r²SCAN+rVV10 run on hydroxylated bixbyite In2O3(111) surface with a bridging OH density of 3.4 nm⁻², reaction O-H* + SiH3(NiPr2) → O-SiH3* + HNiPr2 (first ligand exchange), periodic surface cell, 1.78 nm² finished: product-state bond length of the newly formed Si–O bond = 1.65 Å
r²SCAN+rVV10 run on SiO2 (amorphous, OH coverage 4.1 nm⁻²), reaction O-H* + O-SiMe(OMe)2* → (O)2SiMe(OMe)* + MeOH (later ligand exchange; following O-H* + SiMe(OMe)3 → O-SiMe(OMe)2* + MeOH; the grafted Si is bonded to one O of the surface), slab area 1.45 nm² per cell (remark: one patch of a glass that a learned potential made) finished: product bond length r(Si–O) for the newly formed bond = 1.67 Å, product bond length r(H–O) for the newly formed bond = 0.97 Å
r²SCAN+rVV10 run on InGaZnO4 (amorphous, OH coverage 6.9 nm⁻²), reaction O-SiMe2(NMe2)* + H2O → O-SiMe2(OH)* + HNMe2 (co-reactant's ligand exchange; following O-H* + SiMe2(NMe2)2 → O-SiMe2(NMe2)* + HNMe2; the grafted Si is bonded to one O of the surface), slab area 1.16 nm² per cell (remark: one patch of a glass that a learned potential made) finished: product bond length r(Si–O) for the newly formed bond = 1.68 Å, product bond length r(H–O) for the newly formed bond = 0.98 Å